DFT results

reaction of adsorbed H2 with adsorbed F to give adsorbed HF and adsorbed H on Mo(110) pre-covered with 10.7 F atoms per nm², 1.12 nm² cell / harmonic transition-state theory on RPBE//rev-vdW-DF2 (remark: an adsorbed state may be short-lived; the layer rearranges into a higher form than its reference, and a lower one may exist; the layer has a lower arrangement that the search missed) / log10 of the forward rate constant in site⁻¹ s⁻¹ at 200 °C and unit coverages 1.9 / log10 of the forward rate constant in site⁻¹ s⁻¹ at 300 °C and unit coverages 3.9 / log10 of the forward rate constant in site⁻¹ s⁻¹ at 400 °C and unit coverages 5.2
the reaction cyclo[CCHCH(O)CHCHCH]* → cyclo[CCCH(O)CHCHCH]* + H* on Rh(211) / harmonic transition-state theory on optB88-vdW//rev-vdW-DF2 (remark: the same calculation in rev-vdW-DF2 missed its lab check on barriers) / log10(k_f/s⁻¹) at 200 °C 10.7 / log10(k_f/s⁻¹) at 300 °C 11.2 / log10(k_f/s⁻¹) at 400 °C 11.5 / log10 of the reverse rate coefficient in s⁻¹ per surface site at 300 °C, for unit coverages of the reacting species 7.2
CCCCC* → CCC* + C2* on Ru(0001) / harmonic transition-state theory on r2SCAN+rVV10//rev-vdW-DF2 (remark: the same calculation in rev-vdW-DF2 missed its lab check on barriers; the barrier may be too low, as DFT didn't follow the whole path) / log10(k_f/s⁻¹) at 200 °C 0.2 / log10(k_f/s⁻¹) at 300 °C 2.4 / log10(k_f/s⁻¹) at 400 °C 3.9 / log10 of the reverse rate coefficient in s⁻¹ per surface site at 300 °C, for unit coverages of the reacting species 0.1